magnesium tin oxide Mg6SnO8 [P4_332, cubic], (100)-oriented surface
functional: DFT-r2SCAN
surface energy: 1.10 J/m2

indium telluride In2Te [P-3m1, trigonal], (0001)-oriented surface
functional: r2SCAN+rVV10
surface energy: 0.46 J/m2

CdSc4Hf(AsO4)6 [Cm], (101) surface
functional: DFT-r2SCAN
surface energy: 0.68 J/m2

yttrium iron silicide YFeSi [P4/nmm, tetragonal], (001)-oriented surface
functional: DFT-r2SCAN
surface energy: 0.83 J/m2

FSY (201) surface [P2_13, cubic]
functional: r2SCAN+rVV10
surface energy: 1.08 J/m2

rubidium hafnium nitride RbHf2N3 [I4/mmm, tetragonal], (112)-oriented surface
functional: DFT-r2SCAN
surface energy: 1.57 J/m2

lanthanum gallium oxide La4Ga6O15 [Ima2, orthorhombic], (110)-oriented surface
functional: DFT-r2SCAN
remark: perhaps lowered by a distortion
surface energy: 1.35 J/m2

bismuth indium selenide BiInSe2 [P2_1/m, monoclinic], (001)-oriented surface
functional: r2SCAN+rVV10
surface energy: 0.26 J/m2

Mn-Co-Sn compound Mn2CoSn3 [Cmmm, orthorhombic], (110)-oriented surface
functional: DFT-r2SCAN
surface energy: 0.89 J/m2

TiMoC2 [P63/mmc], (20-21) surface
functional: DFT-r2SCAN
surface energy: 2.98 J/m2

ordered Bi2Te2.5S0.5 (20-1) surface [Cm, monoclinic]
functional: r2SCAN+rVV10
surface energy: 0.40 J/m2

AgBrFH (130) surface [Cmc2_1, orthorhombic]
functional: r2SCAN+rVV10
surface energy: 0.23 J/m2